{"compound": "Sc2Pd2Au", "space_group": "#15", "method": "r2SCAN", "average Bader volume of Sc [Å³]": 11.0, "average Bader volume of Pd [Å³]": 21.6, "average Bader volume of Au [Å³]": 24.6}